Simulation summary

Task: estimate the r2SCAN result for trigonal SrMg2As2 (10-11) (space group P-3m1, #164) (13.5-Å-thick slab).
Answer: computed minimum direct band gap 2.053 eV

Task: estimate the HSE06+D3 result for a freestanding sheet of rhombohedral HfSHBr (space group R3m, #160) (1-layer slab).
Answer: computed minimum direct band gap 3.351 eV and directional harmonic mean hole mass ⟨1/m_h*⟩⁻¹ 0.540 m₀

Q: What does HSE06 give for rhombohedral FrKCl2 (space group R-3m, #166)?
A: The computed minimum direct band gap is 5.765 eV.

Q: What does HSE06 give for Sc3GaN4 (space group C2/m)?
A: The computed minimum direct band gap is 2.365 eV.

Q: What does HISS give for a freestanding sheet of orthorhombic C2N2H5Cl (space group Cmc2_1, #36) (2-layer slab)?
A: The computed minimum direct band gap is 6.484 eV.

Task: estimate the HSE06+D3 result for a freestanding sheet of monoclinic ZrPtSSe3 (space group Pm, #6) (3-layer slab).
Answer: computed minimum direct band gap 1.002 eV and directional harmonic mean hole mass ⟨1/m_h*⟩⁻¹ 0.484 m₀

Q: What does HSE06 give for orthorhombic HgZn2Te3 (space group Imm2, #44)?
A: The computed minimum direct band gap is 1.273 eV.

Task: estimate the HSE06+D3 result for a freestanding sheet of monoclinic Hf4S5SeTe2 (space group Pm, #6) (2-layer slab).
Answer: computed minimum direct band gap 0.608 eV